oxygen vacancy (V_O) in amorphous indium gallium zinc oxide with In:Ga:Zn = 1:1:4, mean over samples, EF = E_CBM, vs. ½O2 | HSE06 (remark: a learned potential made the glass; not checked against measurements) | formation energy of the most favorable site in the +2 charge state: 2.22 eV | formation energy of the most favorable site in the 0 charge state: 2.51 eV
O vacancy in amorphous Ga–Zn–O with a cation ratio Ga:Zn of 2:1, 168-atom supercell, sample 5, EF at the CBM, referenced to ½O2 | HSE06 (remark: a learned potential made the glass; not checked against measurements) | formation energy of the most favorable site in the +2 charge state: 3.43 eV
an O vacancy in amorphous InGaZnO4 (cooled at 270 K/ps), 168-atom sample no. 7, Fermi level at the conduction band minimum, against ½O2 | HSE06 (remark: a learned potential made the glass; not checked against measurements; corrected for the glass's own relaxation) | formation energy of the most favorable site in the +2 charge state: 1.95 eV
oxygen vacancy (V_O) in amorphous indium gallium zinc oxide with In:Ga:Zn = 1:3:6, 154-atom supercell, sample 2, EF at the CBM, referenced to ½O2 | HSE06 (remark: a learned potential made the glass; not checked against measurements) | formation energy of the most favorable site in the 0 charge state: 2.63 eV
interstitial H in amorphous In-Ga-Zn oxide (In:Ga:Zn = 2:2:1), 168-atom sample no. 2, Fermi level at the conduction band minimum, against ½H2 | DD-PBE0 (remark: a learned potential made the glass; not checked against measurements) | formation energy of the most favorable site in the +1 charge state: -0.97 eV | E_form at the most stable site (q = -1, hydride only for q = -1): -0.18 eV | minimum formation energy across sites in the -1 charge state (O–H configuration with two electrons trapped nearby): -0.50 eV
an O vacancy in amorphous In2O3, 180-atom sample no. 3, Fermi level at the conduction band minimum, against ½O2 | r²SCAN (remark: a learned potential made the glass; not checked against measurements) | formation energy of the most favorable site in the +2 charge state: 1.09 eV | formation energy of the most favorable site in the 0 charge state: 2.39 eV
H_i defect in amorphous In-Ga-Zn oxide, cation ratio In:Ga:Zn = 2:1:3, 162-atom supercell, sample 4, EF at the CBM, referenced to ½H2 | HSE06 (remark: a learned potential made the glass; not checked against measurements; the trap may ionise in a larger cell) | minimum formation energy across sites in the -1 charge state (O–H configuration with two electrons trapped nearby): 0.10 eV
H_i in a-Ga-Zn-O (Ga:Zn = 5:1), 174-atom supercell, sample 2, EF at the CBM, referenced to ½H2 | HSE06 (relaxed in HSE06) (remark: a learned potential made the glass; not checked against measurements; includes a lasting rearrangement of the glass) | minimum formation energy across sites in the -1 charge state (O–H configuration with two electrons trapped nearby): -0.17 eV
interstitial H in amorphous In-Ga-Zn oxide (In:Ga:Zn = 3:2:1), 174-atom sample no. 7, Fermi level at the conduction band minimum, against ½H2 | DD-PBE0 (remark: a learned potential made the glass; not checked against measurements) | formation energy of the most favorable site in the +1 charge state: -0.88 eV | E_form at the most stable site (q = -1, hydride only for q = -1): 0.61 eV | minimum formation energy across sites in the -1 charge state (O–H configuration with two electrons trapped nearby): -0.32 eV
H_i in a-In-Ga-O (In:Ga = 3:1), 180-atom supercell, sample 1, EF at the CBM, referenced to ½H2 | HISS (remark: a learned potential made the glass; not checked against measurements) | formation energy of the most favorable site in the +1 charge state: -0.97 eV | E_form at the most stable site (q = -1, hydride only for q = -1): 0.26 eV
H_i in a-In-Zn-O (In:Zn = 1:1), 162-atom supercell, sample 4, EF at the CBM, referenced to ½H2 | HSE06 (relaxed in HSE06) (remark: a learned potential made the glass; not checked against measurements) | E_form at the most stable site (q = -1, hydride only for q = -1): 0.85 eV
H_i defect in amorphous In-Ga-Zn oxide, cation ratio In:Ga:Zn = 10:1:1, 177-atom supercell, sample 6, EF at the CBM, referenced to ½H2 | HSE06 (relaxed in HSE06) (remark: a learned potential made the glass; not checked against measurements) | formation energy of the most favorable site in the +1 charge state: -1.53 eV | E_form at the most stable site (q = -1, hydride only for q = -1): 0.66 eV
O vacancy in amorphous Ga–Zn–O with a cation ratio Ga:Zn of 1:5, 150-atom supercell, sample 2, EF at the CBM, referenced to ½O2 | r²SCAN (remark: a learned potential made the glass; not checked against measurements) | formation energy of the most favorable site in the +2 charge state: 2.30 eV
oxygen vacancy (V_O) in amorphous indium gallium zinc oxide with In:Ga:Zn = 4:2:3, 168-atom supercell, sample 1, EF at the CBM, referenced to ½O2 | r²SCAN (remark: a learned potential made the glass; not checked against measurements) | formation energy of the most favorable site in the 0 charge state: 2.92 eV
O vacancy in amorphous Ga–Zn–O with a cation ratio Ga:Zn of 1:1, 162-atom supercell, sample 6, EF at the CBM, referenced to ½O2 | HISS (remark: a learned potential made the glass; not checked against measurements) | formation energy of the most favorable site in the +2 charge state: 4.57 eV | formation energy of the most favorable site in the 0 charge state: 3.21 eV
O vacancy in amorphous In–Ga–O with a cation ratio In:Ga of 1:2, 180-atom supercell, sample 4, EF at the CBM, referenced to ½O2 | HSE06 (relaxed in HSE06) (remark: a learned potential made the glass; not checked against measurements) | formation energy of the most favorable site in the 0 charge state: 2.72 eV
H_i defect in amorphous In-Ga-Zn oxide, cation ratio In:Ga:Zn = 4:1:1, 174-atom supercell, sample 1, EF at the CBM, referenced to ½H2 | HISS (remark: a learned potential made the glass; not checked against measurements) | formation energy of the most favorable site in the +1 charge state: -1.44 eV | E_form at the most stable site (q = -1, hydride only for q = -1): 0.70 eV
interstitial H in amorphous In-Ga-Zn oxide (In:Ga:Zn = 3:1:2), mean over samples, Fermi level at the conduction band minimum, against ½H2 | HSE06 (relaxed in HSE06) (remark: a learned potential made the glass; not checked against measurements) | formation energy of the most favorable site in the +1 charge state: -1.25 eV | E_form at the most stable site (q = -1, hydride only for q = -1): 0.77 eV
H_i in a-In-Zn-O (In:Zn = 1:2), 156-atom supercell, sample 7, EF at the CBM, referenced to ½H2 | HISS (remark: a learned potential made the glass; not checked against measurements) | E_form at the most stable site (q = -1, hydride only for q = -1): 0.34 eV
interstitial H in amorphous In-Ga oxide (In:Ga = 1:5), 180-atom sample no. 4, Fermi level at the conduction band minimum, against ½H2 | HISS (remark: a learned potential made the glass; not checked against measurements; includes a lasting rearrangement of the glass) | minimum formation energy across sites in the -1 charge state (O–H configuration with two electrons trapped nearby): -0.52 eV
oxygen vacancy (V_O) in amorphous indium gallium zinc oxide with In:Ga:Zn = 2:1:2, 161-atom supercell, sample 7, EF at the CBM, referenced to ½O2 | r²SCAN (remark: a learned potential made the glass; not checked against measurements) | formation energy of the most favorable site in the 0 charge state: 2.43 eV
hydrogen interstitial (H_i) in amorphous Ga2O3, 180-atom supercell, sample 5, EF at the CBM, referenced to ½H2 | HSE06 (remark: a learned potential made the glass; not checked against measurements; includes a lasting rearrangement of the glass) | minimum formation energy across sites in the -1 charge state (O–H configuration with two electrons trapped nearby): -0.61 eV
H_i defect in amorphous In-Ga-Zn oxide, cation ratio In:Ga:Zn = 3:1:1, 168-atom supercell, sample 8, EF at the CBM, referenced to ½H2 | DD-PBE0 (remark: a learned potential made the glass; not checked against measurements) | formation energy of the most favorable site in the +1 charge state: -1.23 eV | E_form at the most stable site (q = -1, hydride only for q = -1): 0.78 eV | minimum formation energy across sites in the -1 charge state (O–H configuration with two electrons trapped nearby): 0.00 eV
H_i defect in amorphous In-Ga-Zn oxide, cation ratio In:Ga:Zn = 1:4:1, 174-atom supercell, sample 6, EF at the CBM, referenced to ½H2 | HSE06 (relaxed in HSE06) (remark: a learned potential made the glass; not checked against measurements) | formation energy of the most favorable site in the +1 charge state: -0.66 eV | E_form at the most stable site (q = -1, hydride only for q = -1): 0.02 eV